DFT results

compound, space group, theory, remark, mixing energy relative to B5P2AsSb2 and B5P2AsBi2 in the P1 structure [meV/atom]
B5P2AsBiSb, P1, rSCAN, doubtful: it includes the strain energy of another functional's geometry, 0.417